First-principles data

MgOBr [No. 12] by rSCAN → calculated bandgap energy 2.75 eV
Ta2NbNi [No. 123] by vdW-DF3-opt1 → calculated bandgap energy 0.00 eV
Cd2HgZnSe4 [No. 8] by B3PW91 → calculated bandgap energy 1.39 eV
BiGaO3 [No. 8], at a pressure of 6 GPa by mTASK → calculated bandgap energy 3.51 eV
CuGaCl4 [No. 82], +2% biaxial strain parallel to (001), zero out-of-plane strain by HSE → calculated bandgap energy 3.90 eV
CrCu3Te2Se2 [Cmm2] by MS-B86bl → calculated bandgap energy 0.00 eV
MgGaAlO4 [R3m], on the lattice of MgInAlO4 by AM05 → calculated bandgap energy 2.31 eV
SrW2O6 [No. 12], under biaxial strain of -0.5% in the (001) plane by GGA-PBEsol → calculated bandgap energy 1.28 eV
AgGaSe2 [R-3m] by HSE → calculated bandgap energy 0.80 eV [experiment: AgGaSe2 (chalcopyrite, I-42d): band gap 1.83 eV (300 K)]
CdAs2PbO6 [No. 146], constrained to the CdSb2PbO6 lattice by HSE → calculated bandgap energy 2.01 eV
In7As2Sb5 [No. 160], uniaxially strained by +1.5% along [11-20], zero transverse strain by DFT-LDA → calculated bandgap energy 0.00 eV
In4AlP4Sb [No. 44], uniaxially strained by +1.5% along [010], zero transverse strain by DFT-LDA → calculated bandgap energy 0.21 eV